Simulation summary

BEEF-vdW on rev-vdW-DF2 geometries gives an ordered monolayer of the amine C8H19N (R-NH2 → RNH2*, R = octyl) on bare Ir(111) (5.24 molecules per nm², 1 per cell) (remark: not checked against measurements) a work function of the uncoated surface of 5.72 eV.

rev-vdW-DF2 gives an ordered monolayer of the alcohol C10H5F17O (R-OH → RO* + ½ H2, R = 1H,1H,2H,2H-perfluorodecyl) on unmodified aluminum (111) (2.42 molecules per square nanometre, with 1 in the computational cell) (remark: not checked against measurements) a work function of the uncoated surface of 4.27 eV.